short-circuited RuAl(001)/wz-Zn0.67Mg0.33O(0001)/RuAl(001) heterostructure with each electrode terminated by its Al plane, 8 cation planes thick, ordered alloy with zigzag chains of the rarer cation, CsCl-type RuAl strained to fit the film, abrupt single-domain model, at the interface that the polarization points toward; r2SCAN+rVV10 (remark: not checked against measurements; the electrode is strained by up to 5.9%; the film reconstructed here); number of contacts per unit area between film Mg and electrode Al atoms 4.9 per nm²; shortest Mg(film)–Al(electrode) distance 2.98 Å; mean contact distance d(Mg_film–Al_electrode) 3.06 Å